Ce2RhIn8 in P4/mmm by DFT-r2SCAN → (s11 + s12) at T = 0 K 7.71 1/TPa, elastic compliance constant s13 at T = 0 K -2.66 1/TPa, elastic compliance constant s33 at T = 0 K 10.5 1/TPa